First-principles data

When the recoil ejection of H2O from the surface of rearranged form of amorphous SiO2 with OH, then modified (added HF: 4.1 per nm²) (kick along the outward normal to the group H2O as a whole, which has no covalent bonds to the surface and whose H is outermost, 1.45 nm² cell at 0 K, one trajectory after a recoil of 1.048 eV) is calculated with r2SCAN molecular dynamics (remark: may be off, as the trajectory didn't conserve energy well; a learned potential made the glass), the H₂O displacement along the outward normal at t = 143.8 fs is 3.50 Å.